DFT results

[RPBE//r2SCAN+rVV10] Cu (111), bare, full inhibitor layer of 1,2,4-triazole (bound by triazole → C2H2N3* + ½ H2), 1.48 nm² cell, 5.4 molecules per nm² (remark: r2SCAN+rVV10 missed its lab check on layers' densities and losses): mean ΔE_rxn per molecule = 0.48 eV, reaction energy for re-adsorption of the most weakly bound molecule = 1.81 eV
[r2SCAN+rVV10] β-Si3N4(0001) with 6.0 OH and 6.0 NH per nm², full inhibitor layer of bis(dimethylamino)dimethylsilane (bound by SiMe2(NMe2)2 + H* → SiC4H12N* + C2H7N), 1.50 nm² cell, 2.0 molecules per nm² (remark: this method missed its lab check on layers' densities and losses; the slab has a lower form): mean ΔE_rxn per molecule = -1.16 eV, reaction energy for re-adsorption of the most weakly bound molecule = -1.31 eV
[rev-vdW-DF2//r2SCAN+rVV10] Ru (0001), bare, full inhibitor layer of butyltrihydroxysilane (bound by Si(nBu)(OH)3 → SiC4H11O3* + ½ H2), 1.57 nm² cell, 5.1 molecules per nm² (remark: r2SCAN+rVV10 missed its lab check on layers' densities and losses): mean ΔE_rxn per molecule = -1.89 eV, reaction energy for re-adsorption of the most weakly bound molecule = -1.77 eV
[optB88-vdW//r2SCAN+rVV10] amorphous SiO2 with 4.1 OH per nm², full inhibitor layer of bis(dimethylamino)dimethylsilane (bound by SiMe2(NMe2)2 + H* → SiC4H12N* + C2H7N), 1.45 nm² cell, 2.1 molecules per nm² (remark: r2SCAN+rVV10 missed its lab check on layers' densities and losses; one patch of a glass that a learned potential made; the slab has a lower form): mean ΔE_rxn per molecule = -1.25 eV, reaction energy for re-adsorption of the most weakly bound molecule = -1.36 eV